Computed values

When triclinic MgW4O12 in P1, #1 is calculated with r2SCAN+U, the density is 7.63 g/cm³. When tetragonal Al2GeTe4 in I-4, #82 is calculated with r2SCAN+rVV10 (remark: elastically unstable), the density is 4.55 g/cm³. We ran r2SCAN on monoclinic SrZnIrO5 in C2/c, #15 (remark: elastically unstable) and found that its density is 6.76 g/cm³. We ran r2SCAN+rVV10 on AgIn3Te4 in P-4m2 and found that its density is 5.36 g/cm³. When monoclinic Ba4AuIn in C2/c, #15 is calculated with r2SCAN, the density is 5.24 g/cm³. We ran r2SCAN+rVV10 on rhombohedral HgSnSe in R3m, #160 and found that its density is 6.27 g/cm³. When monoclinic Au5Al in C2/m, #12 is calculated with r2SCAN, the density is 16.4 g/cm³. We ran r2SCAN on orthorhombic Pd3Pt4 in Immm, #71 and found that its density is 17.2 g/cm³. When orthorhombic SiTe3 in Pnma, #62 is calculated with r2SCAN+rVV10 (remark: elastically unstable), the density is 5.12 g/cm³. We ran r2SCAN on orthorhombic Sr2Cu3O5 in Immm, #71 and found that its density is 5.99 g/cm³. When orthorhombic LiNO3·3H2O in Cmcm, #63 is calculated with r2SCAN+rVV10, the density is 1.69 g/cm³. In the lab, it shows a density of 1.6 g/cm³. We ran r2SCAN+rVV10 on monoclinic BaPtAuBiSb in P2_1/m, #11 and found that its density is 11 g/cm³. We ran r2SCAN+rVV10 on Sb3O4F in Cc (remark: elastically unstable) and found that its density is 5.49 g/cm³. When trigonal HfRh3Ga2 in P-3m1, #164 is calculated with r2SCAN (remark: elastically unstable), the density is 11.8 g/cm³. When tetragonal Ag2MgAsS4 in I-4, #82 is calculated with r2SCAN (remark: elastically unstable), the density is 3.97 g/cm³. We ran r2SCAN on orthorhombic HoCoGe2 in Cmcm, #63 and found that its density is 8.88 g/cm³.